Calculations on an O atom (bonded to 1 In, 1 Ga and 2 Zn; 3.74 Å from the defect) at an O vacancy (charge +2; the missing O was bonded to 1 Ga and 3 Zn; nearest metals Zn at 1.7 Å, Zn at 2.4 Å, Ga at 2.4 Å, Zn at 3.0 Å and Ga at 3.3 Å) in amorphous In-Ga-Zn-O (In:Ga:Zn = 1:1:2) with r2SCAN (remark: such values missed their lab check; a learned potential made the glass; includes a lasting rearrangement of the glass) yield a C_Q (e²qQ/h) of ¹⁷O of -3.07 MHz and a quadrupolar asymmetry parameter ηQ of 0.83.
Calculations on Mn segregant at the N-terminated Ir(111)/TiN(111) coincidence interface (1.02 nm² of interface per solute atom, surface cell ratio 16:13, relative rotation 13.9°, residual TiN strain 0.8% / 0.8%) with r2SCAN (remark: this method missed its lab check; an idealized interface, with no sites tried inside the TiN) yield a Rice-Wang embrittlement energy per solute atom, signed negative for embrittlers and positive for cohesion enhancers, solute ending up on the TiN fracture surface of 0.46 eV and a ΔW_sep/A, solute on the TiN fracture surface of 0.07 J m-2.
Calculations on the conversion of HF + ZrF3(OSi(OH)3) to Si(OH)4 + ZrF4 in water (in pure water, 1 M undissociated molecules, continuum solvation only) with PBE0-D3(BJ)/SMD//B3LYP-D4 (remark: checked against only a few measurements; the continuum hydrates HF too weakly) yield a G(products) − G(reactants) at 25 °C of -36.8 kJ mol⁻¹.
With HISS, we obtain for the Mg_Si defect in 3C-SiC (total spin moment of 1 μB in the -1 charge state and 0 μB in the -2 charge state) (remark: this method missed its lab check) a (2-/-) double acceptor level above the valence band of 1.55 eV and a (2-/-) double acceptor level below the conduction band of 1.21 eV.
Calculations on the 36 In atoms in a-In-Ga-O (cation ratio In:Ga = 1:1) (pristine structure from quench run 7) with HSE06 on r2SCAN geometries (remark: such values missed their lab check, which had only other elements; a learned potential made the glass) yield an absolute indium-115 quadrupolar coupling C_Q averaged over all indium atoms of 229 MHz, an average absolute nuclear quadrupole coupling constant (C_Q) of ¹¹⁵In for the 16 sites with 5-fold oxygen coordination of 240 MHz and an average absolute nuclear quadrupole coupling constant (C_Q) of ¹¹⁵In for the 19 sites with 6-fold oxygen coordination of 213 MHz.
Calculations on the band of the C-H stretch of CH3 bonded to N (one mode per cell) at the reacting site after the step SiMe3(NMe2) → SiMe3* + NMe2* on clean α-quartz SiO2(0001), its surface capped by siloxane (Si-O-Si) bridges (cell covering 1.4 square nanometres) with r2SCAN+rVV10 (remark: not checked against measurements; the product may have lower forms) yield an IR intensity per cell with the field normal to the surface of 0.2 km/mol.
With r2SCAN + T-matrix and Boltzmann transport, we obtain for the I_Ge defect in diamond-cubic Ge [Fd-3m, #227] (q = +1, no scattering by free electrons or holes) (remark: this method missed its lab check on dopants that give free carriers; rough, as its electronic state depends on the k-points; sensitive to a small gap between the defect's levels) a phonon thermal conductivity at 300 K and a defect density of 1 × 10¹⁷ cm⁻³ of 60.2 W/m·K, a κL at 300 K with 1 × 10¹⁸ defects/cm³ of 58.3 W/m·K, a κph (T = 300 K, n_def = 1 × 10¹⁹ cm⁻³) of 48.4 W/m·K and a κ_latt(300 K) at a defect concentration of 1×10²⁰ cm⁻³ of 26.4 W/m·K.
With ωB97X-D3(BJ), we obtain for gaseous Nb(O)H(OiPr)2⁻ (doublet, anion of: hydridodiisopropoxooxoniobium) a zero-point energy EZP of 5.552 eV.
With r2SCAN, we obtain for GaAs (F-43m) with F on 6.25% of the As sites (1.4×10²¹ cm⁻³) (periodic array of neutral dopants, at the undoped r2SCAN lattice, site symmetry mm2, no spin-orbit coupling) (remark: not checked against measurements; the host is distorted throughout the cell) an energy of the lowest split conduction-band-edge level in the doped crystal relative to the undoped edge of -2.124 eV, an unfolded spectral weight of the lowest component of the split conduction band minimum of 8 %, a doping-induced energy shift of the second level from the bottom of the split CB edge manifold of 0.213 eV, a spectral weight of the second-lowest level of the split conduction band edge of 56 %, a change in energy on doping of the third-lowest component of the split conduction band edge of 0.709 eV and a spectral weight of the third-lowest level into which the conduction band edge splits of 11 %.
With rev-vdW-DF2, we obtain for the band of the bend of OH bonded to two Zr (the lower in wavenumber of 2 such; one mode per cell) at the reacting site before the step O-H* + O-HfCl3* → (O)2HfCl2* + HCl (earlier: HfCl4 binds at O-H and loses Cl as HCl) on hydroxylated monoclinic ZrO2(-111) slab carrying 4.5 bridging OH groups per square nanometer (cell covering 1.3 square nanometres) (remark: such values missed their lab check in r2SCAN+rVV10) a band position (harmonic approximation) of 709 cm-1.
Calculations on Hf on Si's site in beta-Si3N4 [P63/m] (charge -2, no free-carrier scattering, 1e20 defects/cm³, averaged over directions) with PBEsol (partly with r2SCAN force constants) + T-matrix and Boltzmann transport (remark: the same calculation in r2SCAN missed its lab check on dopants that give free carriers; the defect's scattering is probably a little low; this method makes the pure crystal's conductivity far too high; a defect's relative effect may be much too large) yield a phonon thermal conductivity degradation (T = 300 K) of 75 %.
Calculations on the reaction Al(C2H5)3Cl* → Al(C2H5)2Cl* + C2H5* on Al/Ru-terminated RuAl(110) with rev-vdW-DF2 yield a transition-state Al–C bond length for the bond being broken of 2.94 Å, a TS imaginary mode frequency with a frozen slab (absolute value) of 64 cm-1, a net QTAIM charge on the adsorbate in the transition state of -0.33 e and a zero-point energy correction to the forward activation energy of 0.01 eV.